First-principles data

| Crystal | Symmetry | Theory | Remark | Top optical phonon [cm-1] |
|---|---|---|---|---|
| Al4P3Sb | P3m1 | GFN1-xTB (tight binding) | without LO-TO splitting | 455 |
| tetragonal Cu2 Ir1 Ti1 | P4/mmm, No. 123 | DFT (PBEsol) | without LO-TO splitting | 269 |
| monoclinic Ca1 O8 P2 Zr1 | C2/m, No. 12 | r²SCAN+D3(BJ) | without LO-TO splitting | 1222 |
| tetragonal Ge1 Mg1 Na2 Te4 | I-42m, No. 121 | PET-OMAD-S (machine-learned potential) | without LO-TO splitting | 259 |